DFT results

Cs$_{5}$AgBr$_{4}$ [I4/mmm], (110)-oriented surface, t$_{film}$ = 10.8 Å / r²SCAN / electron affinity χ: 1.46 eV
Cs$_{2}$GeF$_{2}$Cl$_{4}$ [I4/mmm], (100)-oriented surface, t$_{film}$ = 10.5 Å / r²SCAN / electron affinity χ: 3.41 eV
NaGeP [P6$_{3}$mc], (11$\bar{2}$0)-oriented surface, t$_{film}$ = 3.6 Å / r²SCAN+rVV10 / electron affinity χ: 2.64 eV
Cd$_{2}$OSe [I$\bar{4}$2d], (110)-oriented surface, t$_{film}$ = 7.9 Å / HISS / electron affinity χ: 4.30 eV